Computed values

A (001) slab of anorpiment (As2S3) [P-1] (S termination above As, S, As, S and S) was studied in r2SCAN+rVV10, where its cleavage energy equals 19.0 meV/Å² and its mean tensile surface stress (τ11 + τ22)/2 equals -0.1 N/m. Within r2SCAN+rVV10, a (100) slab of C6H8Ag2N4O6S [P-1] (H termination above O (out of HO), H (out of HO) and O) is found to have a cleavage energy of 36.9 meV/Å², a bulk CBM minus lowest unoccupied surface-state energy of 0.17 eV and a mean tensile surface stress (τ11 + τ22)/2 of 0.1 N/m. Within r2SCAN+rVV10, a (0001) slab of ordered GaSe0.5S0.5 [P-3m1] (S termination above Ga) is found to have a cleavage energy of 16.0 meV/Å² and a mean tensile surface stress (τ11 + τ22)/2 of 0.1 N/m. The (010) surface of PdN2Se [Cmcm] (ending in 2 N over Se) was studied in r2SCAN+rVV10, where its cleavage energy equals 7.4 meV/Å² and its mean tensile surface stress (τ11 + τ22)/2 equals 0.0 N/m. A (010) slab of CoC4N2H4Cl2 [Cmmm] (2 H termination above Cl) was studied in r2SCAN+rVV10, where its cleavage energy equals 19.8 meV/Å² and its mean tensile surface stress (τ11 + τ22)/2 equals 0.0 N/m. The (0001) surface of MoSeS [P-3m1] (ending in S over Mo) was studied in r2SCAN+rVV10, where its cleavage energy equals 24.2 meV/Å² and its mean tensile surface stress (τ11 + τ22)/2 equals 0.0 N/m. A (001) slab of SrSnO2 [Pmmn] (Sn termination above 2 O) was studied in r2SCAN+rVV10, where its cleavage energy equals 27.2 meV/Å², its position of filled surface states above the valence band edge equals 0.22 eV and its mean tensile surface stress (τ11 + τ22)/2 equals 0.1 N/m. A (20-1) slab of Ta2PdSe6 [C2/m] (Se termination above 2 Se) was studied in r2SCAN+rVV10, where its cleavage energy equals 23.8 meV/Å² and its mean tensile surface stress (τ11 + τ22)/2 equals 0.2 N/m. Within r2SCAN+rVV10, a (0001) slab of GeAsTe3 [P-31m] (3 Te termination above Ge) is found to have a cleavage energy of 19.1 meV/Å² and a mean tensile surface stress (τ11 + τ22)/2 of 0.2 N/m. Within r2SCAN+rVV10, a (0001) slab of Mn2Ga2S5 [P-3m1] (S termination above Ga) is found to have a cleavage energy of 16.9 meV/Å² and a mean tensile surface stress (τ11 + τ22)/2 of 0.1 N/m. A (0001) slab of CdI2-type SiS2 (S termination above Si) was studied in r2SCAN+rVV10, where its cleavage energy equals 18.9 meV/Å² and its mean tensile surface stress (τ11 + τ22)/2 equals -0.1 N/m. Within r2SCAN+rVV10, a (01-1) slab of Pd2CrO6 [P-1] (3 O termination above Pd2Cr) is found to have a cleavage energy of 27.1 meV/Å² and a mean tensile surface stress (τ11 + τ22)/2 of 0.3 N/m. Within r2SCAN+rVV10, a (101) slab of Sb2S3 [P21/m] (S termination above Sb) is found to have a cleavage energy of 24.4 meV/Å² and a mean tensile surface stress (τ11 + τ22)/2 of 0.0 N/m. Within r2SCAN+rVV10, a (0001) slab of HfSe2 [R-3m] (Se termination above Hf) is found to have a cleavage energy of 17.8 meV/Å² and a mean tensile surface stress (τ11 + τ22)/2 of 0.0 N/m. Within r2SCAN+U+rVV10, a (010) slab of C2H7FeO8P [P21/c] (H termination above O) is found to have a cleavage energy of 58.7 meV/Å², a position of filled surface states above the valence band edge of 0.11 eV and a mean tensile surface stress (τ11 + τ22)/2 of 0.3 N/m. The (100) surface of C4H16I4N2O2Pb [P21/c] (ending in OH over H, H and H) was studied in r2SCAN+rVV10, where its cleavage energy equals 20.4 meV/Å² and its mean tensile surface stress (τ11 + τ22)/2 equals 0.1 N/m. Within r2SCAN+rVV10, a (010) slab of C10H15CaNO9P2 [P-1] (2 H (out of 3 H) termination above O, H, H (out of 3 H), H2O2, H, C2H and C4HO4) is found to have a cleavage energy of 36.6 meV/Å², a position of filled surface states above the valence band edge of 0.44 eV and a mean tensile surface stress (τ11 + τ22)/2 of 0.0 N/m. Within r2SCAN+rVV10, a (010) slab of La2Te5 [Cmcm] (2 Te termination above La) is found to have a cleavage energy of 21.9 meV/Å² and a mean tensile surface stress (τ11 + τ22)/2 of 0.0 N/m. Within r2SCAN+rVV10, a (0001) slab of 1T-CoTe2 (Te termination above Co) is found to have a cleavage energy of 43.3 meV/Å² and a mean tensile surface stress (τ11 + τ22)/2 of 1.2 N/m. Within r2SCAN+rVV10, a (20-1) slab of monoclinic VTe2 [C2/m] (2 Te termination above Te) is found to have a cleavage energy of 28.8 meV/Å² and a mean tensile surface stress (τ11 + τ22)/2 of 0.3 N/m. Within r2SCAN+rVV10, a (0001) slab of MnPt3O8 [R-3m] (4 O termination above MnPt3) is found to have a cleavage energy of 28.6 meV/Å² and a mean tensile surface stress (τ11 + τ22)/2 of 0.3 N/m. Within r2SCAN+rVV10, a (20-1) slab of MnTa2Te6 [C2/m] (Te termination above 2 Te) is found to have a cleavage energy of 28.0 meV/Å² and a mean tensile surface stress (τ11 + τ22)/2 of 0.6 N/m. Within r2SCAN+rVV10, a (010) slab of C32H28CaO14PbS4 [C2/m] (2 O (out of C2O2) termination above S (out of C2S), 2 H, 2 C (out of C2S), 2 C, 2 H, 2 C (out of C2O2) and 2 C) is found to have a cleavage energy of 24.9 meV/Å² and a mean tensile surface stress (τ11 + τ22)/2 of 0.1 N/m. A (100) slab of TlF [Pbcm] (Tl termination above F) was studied in r2SCAN+rVV10, where its cleavage energy equals 22.1 meV/Å² and its mean tensile surface stress (τ11 + τ22)/2 equals 0.0 N/m. Within r2SCAN+rVV10, the (100) surface of SiSe2 [P21/c] (ending in Se over Se and Si) is found to have a cleavage energy of 15.3 meV/Å² and a mean tensile surface stress (τ11 + τ22)/2 of 0.0 N/m. Within r2SCAN+rVV10, the (0001) surface of Nb2CS2 [R-3m] (ending in S over Nb) is found to have a cleavage energy of 26.3 meV/Å² and a mean tensile surface stress (τ11 + τ22)/2 of 0.2 N/m. Within r2SCAN+U+rVV10, a (100) slab of Mn(H2PO4)2·2H2O [P21/c] (2 H (out of H2O) termination above half a layer of O, H, O (out of H2O) and HO2) is found to have a cleavage energy of 45.4 meV/Å² and a mean tensile surface stress (τ11 + τ22)/2 of 0.9 N/m. A (001) slab of NbF4 [I4/mmm] (F termination above NbF2) was studied in r2SCAN+rVV10, where its cleavage energy equals 29.3 meV/Å² and its mean tensile surface stress (τ11 + τ22)/2 equals -0.3 N/m.